First-principles data

Within r²SCAN, a Sn$_3$AlZr$_5$(0001) slab (P6$_3$/mcm) is found to have a work function Φ of 3.53 eV. Within PBEsol, the (0001) surface of CrTi2O6 (P-31m) is found to have a work function Φ of 6.67 eV. The (01-18) surface of Li3Al2 (R-3m) was studied in r²SCAN, where its work function Φ equals 3.34 eV. a RuTa$_4$(210) slab (I4/m) was studied in r2SCAN+rVV10, where its work function Φ equals 4.56 eV. Within r²SCAN, a Co$_2$LaGe$_2$(001) slab (I4/mmm) is found to have a work function Φ of 2.03 eV. Experimentally, Ti (P63/mmc) has a work function of 4.33 eV (approximate). Within r²SCAN, the (110) surface of titanium (Ti) (P4$_1$32) is found to have a work function Φ of 3.71 eV. Within r²SCAN, a Ga$_4$Pt$_4$K(100) slab (I422) is found to have a work function Φ of 3.19 eV. Within r²SCAN, a Zn$_3$RuSc$_2$(02-21) slab (R-3m) is found to have a work function Φ of 3.75 eV. Within r2SCAN+rVV10, the (041) surface of ScAuAl2 (Cmcm) is found to have a work function Φ of 4.10 eV. a Co$_5$Fe$_2$Ti(041) slab (Pbam) was studied in r²SCAN, where its work function Φ equals 4.70 eV. Within r²SCAN, the (10-10) surface of Ti8In4CN3 (P-3m1) is found to have a work function Φ of 3.92 eV. The (111) surface of Mn5Ga (Cmmm) was studied in r²SCAN, where its work function Φ equals 3.81 eV.